With r2SCAN+rVV10, we obtain for the band of the O-H stretch of weakly hydrogen-bonded OH bonded to Si (2 modes per cell) at the reacting site after the step O-H* + Si(nPr)Cl3 → O-SiCl3* + C3H8 on α-cristobalite SiO2(101) surface with 4.9 single silanol groups per nm² (computational cell 1.6 nm² in area) (remark: such values missed their lab check in r2SCAN+rVV10; the product may have lower forms) an intensity-weighted mean harmonic frequency of 3755 1/cm and a harmonic band position after H → D exchange of 2736 1/cm.
Calculations on a gain peak (mostly the Si-H stretch of SiH bonded to three Si) in the infrared difference spectrum (after less before, reacting groups only, field normal to the surface, 20 cm-1 line width) of the step Si2H6(g) → Si2H5* + H* (at the two atoms of one dimer (bare Si and bare Si)) on bare silicon (001) surface with a 2×1 reconstruction (computational cell 2.4 nm² in area) with r2SCAN+rVV10 (remark: the product may have lower forms) yield a harmonic vibrational wavenumber ν̃ of 2152 1/cm.